Simulation summary

With PBE0-D3(BJ)//ωB97X-D3(BJ), we obtain for the gas-phase dissociative electron attachment e⁻ + SiMeI2 → SiI2 + CH3⁻ (remark: not checked against measurements) a 0 K thermochemical threshold energy of 2.31 eV. With B2GP-PLYP-D3(BJ)//ωB97X-D3(BJ), we obtain for the gas-phase dissociative ionization e⁻ + Al(vinyl)Cl → AlCl⁺ + C2H3 + 2 e⁻ (remark: not checked against measurements) a 0 K thermochemical threshold energy of 10.97 eV. Calculations on the Br-loss channel forming TaCl₃⁻ in DEA to gaseous TaCl₃Br with r²SCAN-D4//ωB97X-D3(BJ) (remark: not checked against measurements; a ground state's spin is unsure) yield a 0 K thermochemical threshold energy of 2.51 eV. Calculations on the EI fragmentation ZrO(OH)₂ + e⁻ → [OH]⁺ + ZrO(OH) + 2e⁻ (gas phase) with PBE0-D3(BJ)//ωB97X-D3(BJ) (remark: not checked against measurements) yield a 0 K thermochemical threshold energy of 18.04 eV. With PBE0-D3(BJ)//ωB97X-D3(BJ), we obtain for the gas-phase dissociative electron attachment e⁻ + Mg(SiH3)Cl → Mg(SiH3)⁻ + Cl (remark: not checked against measurements) a 0 K thermochemical threshold energy of 3.52 eV. With PBE0-D3(BJ)//ωB97X-D3(BJ), we obtain for F⁻ production by DEA to gas-phase CF₂Br₂ with CFBr₂ as the neutral fragment (remark: not checked against measurements) a 0 K thermochemical threshold energy of 1.47 eV. With ωB97M-V//ωB97X-D3(BJ), we obtain for the gas-phase dissociative electron attachment e⁻ + GaMe2(OH) → GaMe2⁻ + OH (remark: not checked against measurements) a 0 K thermochemical threshold energy of 3.67 eV. Calculations on the gas-phase dissociative ionization e⁻ + nBuSH → nBu + SH⁺ + 2 e⁻ (parent molecule: 1-butanethiol) with CCSD(T)//ωB97X-D3(BJ) (remark: not checked against measurements) yield a 0 K thermochemical threshold energy of 13.47 eV. With ωB97M-V//ωB97X-D3(BJ), we obtain for the polar dissociation of an isolated WF₂Cl₃ molecule to WF₂Cl₂⁺ and Cl⁻ by electron impact (remark: not checked against measurements) a 0 K thermochemical threshold energy of 8.00 eV. With PBE0-D3(BJ)//ωB97X-D3(BJ), we obtain for OH⁻ formation from SiH₂(OH) by gas-phase DEA with loss of neutral SiH₂ (remark: not checked against measurements) a 0 K thermochemical threshold energy of 2.74 eV. Calculations on the polar dissociation of an isolated RuCl₂(NH₂) molecule to RuCl₂⁻ and NH₂⁺ by electron impact with r²SCAN-D4//ωB97X-D3(BJ) (remark: not checked against measurements) yield a 0 K thermochemical threshold energy of 10.89 eV. Calculations on the gas-phase dissociative electron attachment e⁻ + TiCl3(NEt2) → TiCl3 + NEt2⁻ with ωB97M-V//ωB97X-D3(BJ) (remark: not checked against measurements) yield a 0 K thermochemical threshold energy of 2.25 eV. Calculations on the gas-phase electron-impact dissociative ionization LaFCl₂ + e⁻ → Cl⁺ + LaFCl + 2e⁻ with ωB97M-V//ωB97X-D3(BJ) (remark: not checked against measurements) yield a 0 K thermochemical threshold energy of 18.40 eV. With r²SCAN-D4//ωB97X-D3(BJ), we obtain for the polar dissociation of an isolated MoCl₄Br molecule to MoCl₃Br⁺ and Cl⁻ by electron impact (remark: not checked against measurements) a 0 K thermochemical threshold energy of 7.00 eV. With r²SCAN-D4//ωB97X-D3(BJ), we obtain for the gas-phase dissociative electron attachment e⁻ + Mo(O)H2 → Mo(O)H⁻ + H (remark: not checked against measurements; a ground state's spin is unsure) a 0 K thermochemical threshold energy of 1.62 eV. Calculations on O⁻ production by DEA to gas-phase OsO₂F₂ with OsOF₂ as the neutral fragment with ωB97M-V//ωB97X-D3(BJ) (remark: not checked against measurements) yield a 0 K thermochemical threshold energy of 2.96 eV. With B2GP-PLYP-D3(BJ)//ωB97X-D3(BJ), we obtain for the gas-phase dissociative electron attachment e⁻ + SiBr(NMe2) → Si(NMe2) + Br⁻ (remark: not checked against measurements) a 0 K thermochemical threshold energy of 0.54 eV. With CCSD(T)//ωB97X-D3(BJ), we obtain for e + RuOBr → Br + RuO+ + 2e (dissociative ionization, gas phase) (remark: not checked against measurements; some of this molecule's thresholds have a large triples correction; a ground state's spin is unsure; spin-contaminated) a 0 K thermochemical threshold energy of 11.62 eV. With PBE0-D3(BJ)//ωB97X-D3(BJ), we obtain for the gas-phase dissociative ionization e⁻ + TiCp(NH2) → TiCp + NH2⁺ + 2 e⁻ (remark: not checked against measurements; a ground state's spin is unsure) a 0 K thermochemical threshold energy of 15.24 eV. With r²SCAN-D4//ωB97X-D3(BJ), we obtain for the gas-phase dissociative ionization e⁻ + Ru(Me-amd)2(CO)2 → Ru(Me-amd)2(CO)⁺ + CO + 2 e⁻ (Me-amd: N,N'-dimethylacetamidinato) (remark: not checked against measurements) a 0 K thermochemical threshold energy of 8.14 eV. Calculations on the gas-phase dissociative electron attachment e⁻ + ZrMeCl → ZrCl⁻ + CH3 with CCSD(T)//ωB97X-D3(BJ) (remark: not checked against measurements; a ground state's spin is unsure) yield a 0 K thermochemical threshold energy of 1.88 eV. Calculations on the gas-phase reaction e + Ni(O₂CH)₂ → Ni(O₂CH) + O₂CH⁺ + 2e with rearrangement of the cation with r²SCAN-D4//ωB97X-D3(BJ) (remark: not checked against measurements; a ground state's spin is unsure) yield a 0 K thermochemical threshold energy of 12.02 eV. Calculations on Br⁻ production by DEA to gas-phase SiBr₂I₂ with SiBrI₂ as the neutral fragment with r²SCAN-D4//ωB97X-D3(BJ) (remark: not checked against measurements) yield a 0 K thermochemical threshold energy of 0.19 eV. Calculations on the gas-phase ion-pair formation e⁻ + Mg(EtCp)2 → Mg(EtCp)⁺ + EtCp⁻ + e⁻ with B2GP-PLYP-D3(BJ)//ωB97X-D3(BJ) (remark: not checked against measurements) yield a 0 K thermochemical threshold energy of 8.16 eV. With r²SCAN-D4//ωB97X-D3(BJ), we obtain for the gas-phase dissociative electron attachment e⁻ + Ti(NEtMe)2 → Ti(NEtMe)⁻ + NEtMe (remark: not checked against measurements) a 0 K thermochemical threshold energy of 3.03 eV. Calculations on the gas-phase dissociative ionization e⁻ + ZnMe(NiPr2) → ZnMe⁺ + NiPr2 + 2 e⁻ with B2GP-PLYP-D3(BJ)//ωB97X-D3(BJ) (remark: not checked against measurements) yield a 0 K thermochemical threshold energy of 10.38 eV. Calculations on the F-loss channel forming TeOF₂⁻ in DEA to gaseous TeOF₃ with B2GP-PLYP-D3(BJ)//ωB97X-D3(BJ) (remark: not checked against measurements) yield a 0 K thermochemical threshold energy of -0.35 eV. With CCSD(T)//ωB97X-D3(BJ), we obtain for the gas-phase dissociative ionization e⁻ + MnMe2 → MnMe⁺ + CH3 + 2 e⁻ (remark: not checked against measurements) a 0 K thermochemical threshold energy of 9.42 eV. With ωB97M-V//ωB97X-D3(BJ), we obtain for the polar dissociation of an isolated TiOI₂ molecule to TiI₂⁺ and O⁻ by electron impact (remark: not checked against measurements; unsure, as CCSD(T) disagrees) a 0 K thermochemical threshold energy of 12.72 eV. With ωB97M-V//ωB97X-D3(BJ), we obtain for H⁻ production by DEA to gas-phase SiHClI with SiClI as the neutral fragment (remark: not checked against measurements) a 0 K thermochemical threshold energy of 1.17 eV. With r²SCAN-D4//ωB97X-D3(BJ), we obtain for the gas-phase dissociative electron attachment e⁻ + P(OMe)2 → P(OMe) + OCH3⁻ (remark: not checked against measurements) a 0 K thermochemical threshold energy of 1.99 eV. Calculations on Br⁻ production by DEA to gas-phase FeBr(CO)₂ with Fe(CO)₂ as the neutral fragment with B2GP-PLYP-D3(BJ)//ωB97X-D3(BJ) (remark: not checked against measurements; the double hybrid and the other functionals disagree; a ground state's spin is unsure; spin-contaminated) yield a 0 K thermochemical threshold energy of -0.28 eV.